decomposition of chemisorbed or physisorbed AlHI2 to surface-bound AlHI and I on Al/Sc-terminated Al3Sc(111) / r2SCAN+rVV10//rev-vdW-DF2 (remark: this method puts whole depositions too far uphill) / reaction energy E_rxn, non-interacting separate adsorbates -0.25 eV
surface step MoBr2* + H* → MoBr* + HBr* on the (110) face of molybdenum / rev-vdW-DF2 (remark: this method puts whole depositions too far uphill) / reaction energy E_rxn, non-interacting separate adsorbates 2.47 eV
a-TiO2 with a surface OH coverage of 4.1 per nm², reaction Ru(EtCp)2 → Ru(EtCp)* + EtCp* (Ru(EtCp)2 = bis(ethylcyclopentadienyl)ruthenium), cell footprint 1.46 nm² / rev-vdW-DF2//r2SCAN+rVV10 (remark: not checked against measurements; one patch of a glass that a learned potential made) / ΔE_rxn (separated reactants → adsorbed products, surface annealed) 0.74 eV
the reaction CH2C* → CHC* + H* on Si/Ti-terminated Ti5Si3(0001) / optB88-vdW//rev-vdW-DF2 (remark: not checked against measurements; the program warned about an electronic state) / reaction energy E_rxn, non-interacting separate adsorbates -1.76 eV
disordered RuO2 layer on Ru(0001), with 3.8 OH per nm² (a model of ruthenium's native oxide), reaction Hacac → acac* + H* (by O-H scission; Hacac = acetylacetone (enol)), 1.57 nm² cell / rev-vdW-DF2//r2SCAN+rVV10 (remark: not checked against measurements; its electronic state is in doubt; one patch of a glass that a learned potential made) / reaction energy to the adsorbed products, relative to the separated reactants -0.94 eV
bare Ru(0001), reaction [C5H5N]* + Ru(PhEt)(Et-chd) → [C5H5N]Ru(PhEt)* + Et-chd (Ru(PhEt)(Et-chd) = (1-ethyl-1,4-cyclohexadiene)(ethylbenzene)ruthenium) at a full inhibitor layer of pyridine (bound by pyridine → pyridine*; 2.5 per nm²), 1.57 nm² cell / r2SCAN+rVV10 (remark: not checked against measurements; a spectator ligand has slipped on or left its metal) / energy of the separated products relative to the separated reactants -0.64 eV
dissociation of Mo(HN(CH3)2)(NH2)* into Mo(NH2)* and HN(CH3)2* on Mo/N-terminated β-Mo2N(001) / optB88-vdW//rev-vdW-DF2 (remark: this method puts whole depositions too far uphill) / reaction energy E_rxn, non-interacting separate adsorbates 0.12 eV
amorphous SiO2 with 4.1 OH per nm², reaction [C6H4N3]* + Mo(CO)6 → [C6H4N3]Mo(CO)5* + CO at a full inhibitor layer of benzotriazole (bound by benzotriazole + OH* → C6H4N3* + H2O; 2.1 per nm²), less one molecule per cell,, 1.45 nm² cell / rev-vdW-DF2//r2SCAN+rVV10 (remark: not checked against measurements; one patch of a glass that a learned potential made; the reference layer relaxed to a lower form; the slab has a lower form) / reaction energy to the adsorbed products, relative to the separated reactants 0.36 eV / energy of the separated products relative to the separated reactants 0.55 eV